DFT results

| crystal | case | theory | remark | log10 of the upper limit to the high-pressure-limit rate constant (s⁻¹) at 200 °C | log10 of the upper limit to the high-pressure-limit rate constant (s⁻¹) at 300 °C | log10 of the upper limit to the high-pressure-limit rate constant (s⁻¹) at 400 °C |
|---|---|---|---|---|---|---|
| the gas-phase reaction GaMe2Br → GaMe2 + Br | - | a collision-limit estimate on CCSD(T)//PBE0-D3(BJ) | not checked against measurements | -27.8 | -20.1 | -14.6 |
| gas-phase reaction GeHF3 → GeF3 + H | - | a collision-limit estimate on r²SCAN-D4//PBE0-D3(BJ) | not checked against measurements | -21.0 | -14.4 | -9.7 |
| the gas-phase reaction InMe2Br → InMe2 + Br | - | a collision-limit estimate on CCSD(T)//PBE0-D3(BJ) | not checked against measurements | -23.9 | -16.8 | -11.8 |
| gas-phase reaction AuMe3(NCMe) → AuMe3 + MeCN | NCMe: acetonitrile | a collision-limit estimate on CCSD(T)//PBE0-D3(BJ) | not checked against measurements | 8.1 | 9.7 | 10.8 |